a-InGaO (In:Ga = 1:5), Ga atom (bonded to 4 O; 3.17 Å from the defect) at an O vacancy (charge 0; the missing O was bonded to 3 Ga; nearest metals Ga at 1.4 Å, Ga at 1.6 Å, Ga at 2.8 Å, Ga at 3.2 Å and Ga at 3.4 Å) / LAK on r2SCAN geometries (remark: such values missed their lab check; a learned potential made the glass) / gallium-71 quadrupolar coupling C_Q: -16.9 MHz
reaction Rh(C2H4)2(acac)* → Rh(C2H4)2* + acac* on Rh(211) precovered with 7.9 O per nm², 1.78 nm² cell, acac: acetylacetonate / harmonic transition-state theory on RPBE//rev-vdW-DF2 (remark: the surface itself rearranges; the barrier may be too high, as the path starts above the reactants' lowest state; the saddle has no imaginary mode on a rigid slab; the layer rearranges into a higher form than its reference, and a lower one may exist; DFT didn't follow the whole path; may be too fast, as any rise to the separated fragments isn't counted; the reactant is unbound in this method, so this means little) / log10 of the forward rate coefficient in s⁻¹ at 200 °C: -13.9 / log10 of the forward rate coefficient in s⁻¹ at 300 °C: -9.2 / log10 of the forward rate coefficient in s⁻¹ at 400 °C: -5.9